AM05 run on MoWFe6Si4 in I4/mmm (remark: doubtful: it includes the strain energy of another functional's geometry) finished: mixing enthalpy with respect to P4/mmm WFe3Si2 and P4/mmm MoFe3Si2 = -0.430 meV per atom
MS1 run on (11-20) rhombohedral MgHfAs2 surface in R-3m, rhombohedral, film 7.6 angstroms in thickness (remark: doubtful: it includes the strain energy of another functional's geometry) finished: E_surf = 0.97 J/m2
r²SCAN run on Ga8PGeAs5Sb in P1, close pair (remark: doubtful: the reference from which the result counts may be unsound) finished: defect pairing energy (negative when pairing is favourable) = 0.029 eV
r2SCAN-L run on (110) tetragonal NiCuZnAl surface in P4mm, tetragonal, film 8.2 angstroms in thickness finished: WF = 4.68 eV
HSE12 run on BaSrZnAl in R3m finished: electronic DOS in a window of about ±0.2 eV centered on the Fermi energy = 0.841 states/eV per atom, average Fermi velocity = 3.162 10⁵ m/s
PBEsol run on (100) tetragonal Pd2Au2Bi surface in P4/mbm, tetragonal, film 10.8 angstroms in thickness finished: computed bandgap = 0.00 eV
HSE06 run on orthorhombic FrAgS in Cmcm, orthorhombic finished: mh* (harmonic average over directions) = 1.037 mₑ
r²SCAN run on monoclinic Fr2Na3I5 in C2/m, monoclinic finished: formation energy from the elements = -1.67 eV atom⁻¹